Calculated properties

* Cu(111) (clean surface), reaction OctSH → SH* + C8H17* (OctSH = 1-octanethiol), 1.48 nm² surface unit cell, gas-phase pressure of 10 Pa: transition-state theory on rev-vdW-DF2//r2SCAN+rVV10 (remark: this method missed its lab check on sticking probabilities; with estimated vibrations) log10 of the rate constant of the reaction from the adsorbed state in s⁻¹ (250 °C) 3.4
* bare W(110), reaction Hf(NMe2)4 → Hf(NMe2)3* + NMe2* (Hf(NMe2)4 = tetrakis(dimethylamido)hafnium) at a full inhibitor layer of 3-hexyne (bound by hexyne → C6H9* + ½ H2; 3.4 per nm²), less one molecule per cell,, 1.48 nm² cell, gas at 10 Pa: transition-state theory on rev-vdW-DF2//r2SCAN+rVV10 (remark: not checked against measurements; with estimated vibrations) log10 of the rate constant of the reaction from the adsorbed state in s⁻¹ (250 °C) -4.6